Formula & Symmetry & Case & Functional & Result \\
\hline
Ti3ZnAl & Cmcm & (001) surface, 7.8 Å film & r²SCAN & vacuum work function 3.9 eV \\
(110) AuLa$_{2}$P$_{2}$O surface & C2/m & slab thickness = 8.0 Å & HSEsol+SOC & ionisation energy 3.2 eV \\
In$_{2}$PtY$_{6}$ & P$\bar{6}$2m & aluminum substitutional on indium, substitution level 1/6 & r2SCAN+SOC & average DOS within approximately ±0.4 eV of the Fermi level 1.221 states/eV per atom \\
Ru3CoNi2 & Cm & (010) surface, 7.8 Å film & GGA-PBEsol & vacuum work function 4.6 eV \\